DFT results

| formula | symmetry | case | method | remark | formation energy [eV] |
|---|---|---|---|---|---|
| Pd12In3Sb | P4/mmm | neutral Pd vacancy (site 5 of 5), 32-atom cell, from the pure elements | DFT-r2SCAN | - | 0.94 |
| PtNi6Ge | P-6m2 | neutral Ni vacancy (V(Ni)) (site 2 of 2), 24-atom cell, from the pure elements | optPBE-vdW | doubtful: it includes the strain energy of another functional's geometry | 0.70 |
| TiTa5W6 | C2/m | neutral Ta vacancy (V(Ta)) (site 2 of 3), 24-atom cell, from the pure elements | GAM | doubtful: it includes the strain energy of another functional's geometry | 6.63 |
| ZrTaSn2S8 | P2/m | neutral native Sn interstitial (Sn(i)), 24-atom cell, from the pure elements | rVV10 | - | 1.23 |
| WTi3O8 | P2/m | neutral W on the Ti site (W(Ti)) (site 1 of 2), 24-atom cell, from the pure elements | vdW-DF2 | doubtful: it includes the strain energy of another functional's geometry | 3.63 |
| Ta2V3Ni | R-3m | neutral Ta vacancy (Vac(Ta)), 24-atom cell, from the pure elements | DFT-r2SCAN | - | 4.43 |
| WTi2SnS8 | C2/m | neutral Ti vacancy (V(Ti)), 36-atom cell, from the pure elements | DFT-r2SCAN | - | 5.91 |
| Si4Ge3Sn | Cmm2 | neutral Sn vacancy, 32-atom cell, from the pure elements | DFT-PBEsol | - | 2.59 |
| Y4Sc2O9 | C2/m | neutral Sc vacancy, 30-atom cell, from the pure elements | MACE-MPA-0+D3(BJ) (machine-learned potential) | - | 9.87 |
| Y5Ge3 | Fmmm | neutral Ge vacancy (V(Ge)) (9-fold site), 32-atom cell, Y-rich | DFT-r2SCAN | - | 0.86 |
| HfTiMoSi6 | P2 | neutral Mo on the Hf site (Mo(Hf)), 36-atom cell, from the pure elements | DFT-PBEsol | - | 0.00 |
| Mg4Pd2Sn5 | P2/m | neutral Mg vacancy (V(Mg)) (next to 4 Pd), 33-atom cell, from the pure elements | AM05 | doubtful: it includes the strain energy of another functional's geometry | 1.65 |
| TiNbMo6 | Amm2 | neutral Mo vacancy (site 4 of 4), 32-atom cell, from the pure elements | DFT-PBEsol | - | 3.32 |
| Ga6PAs5 | P-4m2 | neutral Ga vacancy (site 2 of 3), 24-atom cell, from the pure elements | r²SCAN-L | doubtful: it includes the strain energy of another functional's geometry | 3.39 |
| Mo2RhPt | P4/mmm | neutral Mo vacancy (V(Mo)), 32-atom cell, from the pure elements | DFT-PBEsol | - | 2.35 |
| MoVS4 | - | neutral S vacancy (Vac(S)) (next to 1 Mo and 2 V) in a sheet, 36-atom cell, from the pure elements | DFT-r2SCAN | - | 1.81 |
| Nb3WVC5 | R3m | neutral Nb vacancy (Vac(Nb)) (site 2 of 3), 40-atom cell, from the pure elements | PET-MAD-S 1.6 (machine-learned potential) | - | 4.20 |
| CsAuCdSe2 | C2/m | neutral Cd on the Au site (Cd(Au)), 30-atom cell, from the pure elements | DFT-PBEsol | - | 0.66 |
| La4Ni3Pb4 | R3 | neutral Ni on the La site (Ni(La)) (7-fold site), 33-atom cell, from the pure elements | DFT-HSE06 | doubtful: it includes the strain energy of another functional's geometry | 1.14 |
| V2Ni9Ge | P4/mmm | neutral Ni vacancy (Vac(Ni)) (site 2 of 4), 48-atom cell, from the pure elements | DFT-PBEsol | - | 2.11 |
| Mo4Co3 | Cmmm | neutral C at an interstitial site (C(i)), 28-atom cell, Co-rich | OFR2 | doubtful: it includes the strain energy of another functional's geometry | 0.73 |
| Au7Ag2 | P-31m | neutral Ag vacancy (V(Ag)), 27-atom cell, Au-rich | PET-OMAD-S (machine-learned potential) | - | 0.60 |
| W3CoB3 | Cmcm | neutral B vacancy (V(B)) (9-fold site), 42-atom cell, from the pure elements | r²SCAN+rVV10 | - | 1.51 |
| Sr2CaSbBr3 | P4/mmm | neutral Sr-on-Ca antisite, 28-atom cell, from the pure elements | DFT-PBEsol | - | -0.23 |